Simulation summary

MgSc2O4 (space group Fd-3m)
functional: DFT-r2SCAN
electron density of states mass: 1.5 m_e
effective density of conduction states at 300 K: 4.7e+19 per cm³
distance to the next conduction band: 0.00 eV
hole mass: 2.7 m_e
hole density of states mass: 6.9 m_e
effective density of valence states at 300 K: 4.5e+20 per cm³